Simulation summary

With rev-vdW-DF2, we obtain for the reaction SiH(CH3)3* → SiH(CH3)2* + CH3* on Mo(110) (remark: not checked against measurements) a ΔrE for separately adsorbed species of -1.74 eV.

With r2SCAN+rVV10//rev-vdW-DF2, we obtain for the reaction Ru(cyclo[C(CH2CH3)CCHCHCH])(EtCp)* → Ru(EtCp)* + cyclo[C(CH2CH3)CCHCHCH]* on Ru(10-15) (remark: this method puts whole depositions too far uphill) a ΔrE for separately adsorbed species of -0.54 eV.